Computed values

| Crystal | Symmetry | Case | Method | Remark | Substitutional energy [eV] |
|---|---|---|---|---|---|
| Ta3Mo5C4N4 | Cm | P substituting for C (site 3 of 3), 1 in 8 | DFT-HSE06 | - | 1.10 |
| V5RuGa2 | P-4m2 | Nb substituting for V (site 1 of 2), 1 in 20 | vdW-DF2 | - | 0.27 |
| Rh-Sn compound RhSn$_2$ | I4/mcm, no. 140 | substitutional Si on the Rh site ($\mathrm{Si_{Rh}}$), 1 in 8 | WC | doubtful: it includes the strain energy of another functional's geometry | 2.07 |
| copper tin telluride (Cu$_2$SnTe$_3$) | Cm, no. 8 | substitutional I on the Te site ($\mathrm{I_{Te}}$) (next to 3 Cu and 1 Sn), 1 in 15 | DFT-PBEsol | - | 0.07 |
| titanium chromium nitride (TiCrN$_2$) | P$\bar{3}$m1, no. 164 | substitutional Mn on the Cr site ($\mathrm{Mn_{Cr}}$) (site 1 of 2), 1 in 12 | PET-OMat-S (machine-learned potential) | not the ground state | 0.38 |
| Ir-Zn-Ga compound Ir$_3$ZnGa$_2$ | P4/mmm, no. 123 | substitutional Cd on the Zn site ($\mathrm{Cd_{Zn}}$), 1 in 4 | DFT-HSE06 | - | 1.26 |
| bismuth oxyselenide | I4/mmm, no. 139 | substitutional Te on the Se site ($\mathrm{Te_{Se}}$), 1 in 5 | SevenNet-l3i5+D3(BJ) (machine-learned potential) | - | 0.41 |
| Zn$_3$S$_2$Se | P3m1, no. 156 | substitutional Bi on the Se site ($\mathrm{Bi_{Se}}$), 1 in 4 | DFT-r2SCAN | - | 3.24 |
| La-Sc-Ir-Ga compound La$_2$ScIr$_4$Ga$_3$ | C222, no. 21 | substitutional Ba on the La site ($\mathrm{Ba_{La}}$), 1 in 6 | r2SCAN+SOC | - | 1.39 |
| MoSi2-type Ti2Pd | I4/mmm | Fe substituting for Pd, 1 in 9 | DFT-HSE06 | doubtful | 2.23 |
| Ta2Cr2O11 | R-3m | H substituting for O (site 3 of 3), 1 in 22 | rVV10 | - | 3.24 |
| Nb2C | Pnma | Ti substituting for Nb (site 2 of 2), 1 in 16 | r2SCAN+SOC | doubtful: it includes the strain energy of another functional's geometry | -0.08 |
| calcium yttrium nickel silicide (CaYNi$_4$Si$_4$) | Cmmm, no. 65 | substitutional Pd on the Ni site ($\mathrm{Pd_{Ni}}$), 1 in 12 | DFT-HSE06 | - | -0.41 |
| scandium indium gallium nitride (ScIn$_3$GaN$_5$) | Imm2, no. 44 | substitutional Ge on the In site ($\mathrm{Ge_{In}}$) (site 1 of 3), 1 in 15 | DFT-PBEsol | - | -0.50 |
| 1T-titanium disulfide | - | substitutional Ge on the Ti site ($\mathrm{Ge_{Ti}}$), 1 in 9 | optB88-vdW | doubtful: it includes the strain energy of another functional's geometry | 4.06 |
| magnesium metasilicate post-perovskite | - | substitutional Ag on the Si site ($\mathrm{Ag_{Si}}$), 1 in 6 | DFT-HSE06 | doubtful: it includes the strain energy of another functional's geometry | 11.50 |
| hcp silver | - | Al substitutional ($\mathrm{Al_{Ag}}$), 1 in 36 | TM | doubtful: it includes the strain energy of another functional's geometry | -0.51 |
| zirconium nickel silicide (ZrNi$_5$Si) | P4/mmm, no. 123 | substitutional Fe on the Ni site ($\mathrm{Fe_{Ni}}$) (12-fold site), 1 in 20 | DFT (LDA) | doubtful: it includes the strain energy of another functional's geometry | 0.34 |
| ZrSrPI | R3m, no. 160 | substitutional Na on the Sr site ($\mathrm{Na_{Sr}}$), 1 in 7 | DFT-r2SCAN | - | 0.76 |
| Hf5Zr2C3N4 | Cm | S substituting for N (site 3 of 4), 1 in 12 | DFT-r2SCAN | doubtful | 1.93 |
| Ir-In compound IrIn$_3$ | P4$_2$/mnm, no. 136 | substitutional Al on the In site ($\mathrm{Al_{In}}$) (8-fold site), 1 in 24 | vdW-DF-C09 | doubtful: it includes the strain energy of another functional's geometry | -0.46 |
| InCuSiO$_4$ | Imma, no. 74 | substitutional Bi on the Si site ($\mathrm{Bi_{Si}}$), 1 in 6 | DFT-PBEsol | - | 4.11 |
| 2H-molybdenum disulphide | - | substitutional Ga on the Mo site ($\mathrm{Ga_{Mo}}$), 1 in 8 | DFT (LDA) | doubtful: it includes the strain energy of another functional's geometry | 5.04 |
| Nb-Ru-Al compound NbRu$_2$Al | Fm$\bar{3}$m, no. 225 | substitutional Cd on the Al site ($\mathrm{Cd_{Al}}$), 1 in 8 | PET-OMAD-S (machine-learned potential) | - | 2.33 |